compound; symmetry; system; theory; remark; result
LaNi2Si2; -; (100)-oriented film, thickness ≈ 8 Å, indices referred to the ordered cell, Sr substituted for the outermost La; r²SCAN+rVV10; doubtful; density of states within about 0.2 eV of the Fermi level 0.544 states/eV per atom
monoclinic Hf3Zr3CN5; Cm; neutral Hf vacancy (V_Hf) (site 1 of 3), 36-atom supercell; PBE; -; "mean outward shift of the defect site's first shell of neighbours 0.121 Å; largest shift of a host atom 0.143 Å"